Computed values

Within r2SCAN with HSE06 band edges, Zr on Cu's site in Na2Cu2ZrS4 (space group C2/m) (in the growth that favours it most) (remark: further charges may be stable) is found to have an E$_{form}$ at the VBM (q = +3) of 1.29 eV, an E$_{form}$ at the VBM (q = +2) of 1.92 eV, an E$_{form}$ at the VBM (q = +1) of 2.60 eV and an E$_{form}$ at the VBM (q = 0) of 3.32 eV.

Within r2SCAN with HSE06 band edges, Si on P's site in Sr3P14 (space group P21/c) (site 4e at 0.38 0.71 0.73, in the growth that favours it most) (remark: further charges may be stable) is found to have an E$_{form}$ at the VBM (q = +1) of 0.75 eV, an E$_{form}$ at the VBM (q = 0) of 1.57 eV and an E$_{form}$ at the VBM (q = -1) of 2.37 eV.